TaCr3Al2C2 [P3m1], neutral C vacancy (next to 3 Cr and 3 Ta), 32-atom cell by TM → electronic density of states near the Fermi level (within about 0.4 eV) 0.674 states/eV per atom
Co7Ni5 [Pmm2] by HISS (remark: doubtful: the cells may be in different spin or electronic states, so their differences needn't come from the stated change) → electronic density of states near the Fermi level (within about 0.4 eV) 0.264 states/eV per atom, spin polarisation of the electronic states near the Fermi level -17.58 %, largest atomic spin magnetic moment 2.144 μ_B
HfRhAs [Pnma] by AM05 → electronic density of states near the Fermi level (within about 0.4 eV) 0.265 states/eV per atom
LaCu3P2 [C2/m] by HISS → electronic density of states near the Fermi level (within about 0.4 eV) 0.126 states/eV per atom
SrCuO2 [Cmcm] by r2SCAN+SOC → electronic density of states near the Fermi level (within about 0.4 eV) 0.166 states/eV per atom
Nb4CuSi [P4/mcc] by r2SCAN meta-GGA → electronic density of states near the Fermi level (within about 0.4 eV) 0.823 states/eV per atom
Y2PdAuAl4 [Amm2], neutral Y on the Pd site, supercell size: 32 atoms by HSE06 hybrid DFT → electronic density of states near the Fermi level (within about 0.4 eV) 0.279 states/eV per atom
TiCoSi [P31m], Y-for-Ti substitution, on 1 of 9 sublattice sites by SCAN+rVV10 → electronic density of states near the Fermi level (within about 0.4 eV) 0.622 states/eV per atom
Sc3SiTe2 [C2/m] by WC → electronic density of states near the Fermi level (within about 0.4 eV) 0.424 states/eV per atom
Zr7As4 [P-1] by DFT-LDA → electronic density of states near the Fermi level (within about 0.4 eV) 0.717 states/eV per atom
Hf2TaS5Te [P3m1], Ti-for-Hf substitution (6-fold site), on 1 of 8 sublattice sites by DFT-LDA (remark: doubtful) → electronic density of states near the Fermi level (within about 0.4 eV) 0.382 states/eV per atom
BaMoO3 [R-3m] by HSE06 hybrid DFT → electronic density of states near the Fermi level (within about 0.4 eV) 0.319 states/eV per atom
Ti2IrRhCo2Al2 [P-4m2], Cu-for-Co substitution (site 1 of 2), on 1 of 8 sublattice sites by r2SCAN meta-GGA (remark: doubtful) → electronic density of states near the Fermi level (within about 0.4 eV) 0.367 states/eV per atom, spin polarisation of the electronic states near the Fermi level 57.95 %, total magnetic moment per cell 6.064 μ_B, largest atomic spin magnetic moment 1.346 μ_B
HfZrSnN [P-6m2] by r2SCAN+SOC → electronic density of states near the Fermi level (within about 0.4 eV) 0.421 states/eV per atom
B8 aluminum arsenide, O-for-As substitution, on 1 of 18 sublattice sites by r2SCAN+rVV10 → electronic density of states near the Fermi level (within about 0.4 eV) 0.124 states/eV per atom
MoSi2C3 [P63mc], neutral C on the Si site (site 1 of 2), supercell size: 48 atoms by optB88-vdW → electronic density of states near the Fermi level (within about 0.4 eV) 0.315 states/eV per atom